Calculated properties

Task: estimate the r²SCAN result for F2 O4 Te1 Y4 [R-3m, rhombohedral].
Answer: magnetization M 0.0 μB/atom

Task: estimate the r2SCAN+rVV10 result for S1 Se1 Ta1 [Pnma, orthorhombic].
Answer: magnetization M 0.0 μB/atom

Task: estimate the r2SCAN+rVV10 result for the magnesium cadmium telluride MgCdTe2 [I-42d, tetragonal].
Answer: magnetization M 0.0 μB/atom

Task: estimate the r2SCAN+rVV10 result for Co3 In6 Ni6 Rb2 Sn5 [R3m, rhombohedral] (remark: the magnetic order is undecided).
Answer: magnetization M 0.2 μB/atom

Q: What does r2SCAN+rVV10 give for Rb2CaSe2 [Ibam]?
A: The magnetization M is 0.0 μB/atom.

Q: What does r²SCAN give for the lutetium bismuth oxide Lu7BiO12 [C2/c, monoclinic]?
A: The magnetization M is 0.0 μB/atom.

Task: estimate the r2SCAN+rVV10 result for the copper gold telluride Cu3AuTe2 [I4132, cubic].
Answer: magnetization M 0.0 μB/atom

Q: What does r2SCAN+U give for B4 Fe1 O7 [Fdd2, orthorhombic] (remark: the magnetic order is undecided)?
A: The magnetization M is 0.3 μB/atom.

Q: What does r2SCAN+rVV10 give for Mg6GeTe8 [Imm2]?
A: The magnetization M is 0.0 μB/atom.

Task: estimate the r²SCAN result for the molybdenum chromium technetium silicide Mo4Cr4Tc4Si23 [P1, triclinic].
Answer: magnetization M 0.0 μB/atom

Task: estimate the r²SCAN result for C1 N1 V6 [Pm, monoclinic].
Answer: magnetization M 0.0 μB/atom

Q: What does r2SCAN+rVV10 give for the tin tantalum oxide Sn2Ta2O7 [P1, triclinic]?
A: The magnetization M is 0.0 μB/atom.

Task: estimate the r2SCAN+D4 result for NbTeBr [C2/m].
Answer: magnetization M 0.0 μB/atom

Task: estimate the r²SCAN result for dihafnium nitride [Pnnm, orthorhombic].
Answer: magnetization M 0.0 μB/atom

Q: What does r²SCAN give for Hf5NbC6 [C2/m]?
A: The magnetization M is 0.0 μB/atom.

Task: estimate the r²SCAN result for the thallium copper aluminum oxide TlCu7Al6O14 [R-3, rhombohedral].
Answer: magnetization M 0.0 μB/atom

Task: estimate the r²SCAN result for Cl1 La2 S6 Sr1 Ta1 [P21, monoclinic].
Answer: magnetization M 0.0 μB/atom

Task: estimate the r2SCAN+rVV10 result for VS2 [R-3m].
Answer: magnetization M 0.3 μB/atom

Task: estimate the r²SCAN result for Co2NiIr [Cmcm].
Answer: magnetization M 1.4 μB/atom

Q: What does r2SCAN+U+rVV10 give for Cu1 H1 O5 Si2 [P-1, triclinic]?
A: The magnetization M is 0.0 μB/atom.

Task: estimate the r²SCAN result for the titanium ruthenium boride Ti3Ru5B2 [P4/mbm, tetragonal].
Answer: magnetization M 0.0 μB/atom

Task: estimate the r²SCAN result for KLa4SiTe4 [R-3m].
Answer: magnetization M 0.0 μB/atom

Task: estimate the r2SCAN+rVV10 result for the lead indium telluride Pb7InTe8 [Fm-3m, cubic].
Answer: magnetization M 0.0 μB/atom

Q: What does r²SCAN give for ErSnTe [P4/nmm] (remark: 4f moments left out)?
A: The magnetization M is 0.0 μB/atom.